Calculated properties

crystal & symmetry & case & functional & pair separation r(Cu–C) for the most stable structure identified [Å] \\
\hline
Rh & Fm-3m & Cu-C pair (Cu on Rh's site and interstitial C), 108-site supercell & r2SCAN & 3.32 \\